Within r2SCAN with HSE06 band edges, Mg on Ga's site in Pr4Ga2O9 (P21/c) (site 4e at 0.15 0.19 0.62) (remark: further charges may be stable) is found to have a number of unpaired electrons (q = +2) of 1, a number of unpaired electrons (q = 0) of 1 and a number of unpaired electrons (q = -1) of 0.00.
A neutral W vacancy in tetragonal SrWO₄ (W-rich) was studied in r2SCAN, where its change in net magnetisation equals 0.0 μB.
Within r2SCAN, Pt1 Tm2(100) surface (No. 62) (Tm-terminated, with Pt beneath) is found to have a work function φ of 2.93 eV.
Within r2SCAN, Ca1 Sn1 Zn1(101̄0) surface (No. 194) (terminated by Zn (out of ZnSn), with Sn (out of ZnSn) and 2 Ca beneath) is found to have an isotropic part of the surface stress tensor (positive for tension) of 0.0 N/m.
Within HSE06, the (100) surface of CsOH·2H2O (Pca21) (ending in OH over H and OH, from the bulk band edges) is found to have an ionization potential (IP) of 7.51 eV.
Within r2SCAN, thortveitite-type Sc₂Ge₂O₇ (No. 12) is found to have an atomic volume of 12.5 A^3/atom.
Within r2SCAN, a complex of a Ti-for-Mg substitution and an O vacancy in Mg1 O1 (remark: Ti_Mg–v_O(+4) may not be converged) is found to have a binding energy of the complex for Ti_Mg²⁺ + V_O²⁺ ⇌ (Ti_Mg–V_O)⁴⁺ (positive means attraction) of -1.95 eV.
Within r2SCAN+rVV10, the (110) surface of AgAlTeS (Cc) (ending in Te over Al, from the bulk band edges) is found to have an electron affinity χ of 3.84 eV.
The (010) surface of ScAu3 (Pmmn) (ending in half a plane of Au over ScAu) was studied in r2SCAN, where its work function φ equals 4.55 eV.
Hf2 N1 Zr1(010) surface (No. 65) (Hf-terminated, with ZrN beneath) was studied in r2SCAN, where its isotropic part of the surface stress tensor (positive for tension) equals 2.2 N/m.
Er5 Ni1 Pb3(101̄1) surface (No. 193) (terminated by half a layer of Er₂Ni, with Pb beneath) was studied in r2SCAN, where its specific surface energy equals 1.16 J m⁻².
Within r2SCAN, the (110) surface of Ho3GaS6 (Cmc21) (ending in S over Ho) is found to have an outward relaxation of surface S atoms relative to the slab center of -0.04 angstrom.
O6 Pd1 Sr4(101̄1) surface (No. 167) (O-terminated, with 2 Sr beneath, from the bulk band edges) was studied in r2SCAN, where its electron affinity χ equals 1.36 eV.
Within HSE06, the (101) surface of Tm(SeO3)Cl (Pnma) (ending in O (out of SeO) over Se (out of SeO) and Cl, from the bulk band edges) (remark: 4f levels left out) is found to have an electron affinity χ of 2.64 eV.
A complex of a Zr-for-Al substitution and a Zr-for-Al substitution in Al1 N1 was studied in r2SCAN, where its transition level ε(2+/1+) measured from the VBM equals 2.88 eV, its transition level ε(1+/0) measured from the VBM equals 3.45 eV, its transition level ε(0/1-) measured from the VBM equals 4.23 eV and its transition level ε(1-/2-) measured from the VBM equals 4.94 eV.
Within HSE06, Ho2 O2 S1(0001) surface (No. 164) (O-terminated, with Ho beneath, from the bulk band edges) (remark: 4f levels left out) is found to have an ionization potential (IP) of 5.95 eV.
Within r2SCAN with HSE06 band edges, a Ni-for-Cd substitution in rock-salt CdS (No. 225) is found to have a number of unpaired electrons (q = +2) of 0.00, a number of unpaired electrons (q = +1) of 1 and a number of unpaired electrons (q = 0) of 2.
Within r2SCAN with HSE06 band edges, a N-for-O substitution in Al2 Mo1 O6 (No. 136) (crystallographic position 8j, x/a = 0.3, y/b = 0.3, z/c = 0.33) is found to have a transition level ε(0/1-) measured from the VBM of 1.03 eV and a transition level ε(0/1-) measured down from the CBM of 1.18 eV.
O on Sb's site in half-Heusler TiCoSb (F-43m) (in the growth that favours it most) was studied in r2SCAN with HSE06 band edges, where its E_form at the VBM (q = -1) equals 6.72 eV, its E_form at the VBM (q = -2) equals 7.67 eV and its E_form at the VBM (q = -3) equals 8.79 eV.
Within r2SCAN+rVV10, As1 La4 P3(201) surface (No. 65) (As1 La4 P3-terminated, with As1 La4 P3 beneath) is found to have a specific surface energy of 0.80 J m⁻².
Within HSE06, a H interstitial in sinoite (Si₂N₂O) is found to have a metastable transition level ε(1+/0) measured from the VBM of 4.41 eV, a metastable transition level ε(1+/0) measured down from the CBM of 2.19 eV, a metastable transition level ε(0/1-) measured from the VBM of 3.23 eV and a metastable transition level ε(0/1-) measured down from the CBM of 3.38 eV.
Within r2SCAN+rVV10, the (011) surface of OsBr4 (Pbca) (ending in Br over Br, OsBr3 and OsBr3) is found to have a specific surface energy of 0.17 J m⁻².
Pt1 Sb1 Se1(111) surface (No. 198) (terminated by half a layer of Se, with Sb beneath) was studied in r2SCAN, where its work function φ equals 5.13 eV.
A Ba-for-K substitution in Bi1 K1 S2 (No. 166) (at the allowed chemical potentials that minimize its formation energy) was studied in r2SCAN+rVV10 with HSE06 band edges, where its formation energy with the Fermi level at midgap equals -0.22 eV.